Computed values

C₁₄H₁₆Cl₂N₂O₆ (P-1)
functional: evGW@r2SCAN
theoretical smallest direct gap: 4.811 eV

In₃Pt (I4/mmm)
functional: PBEsol
theoretical band gap: 0.00 eV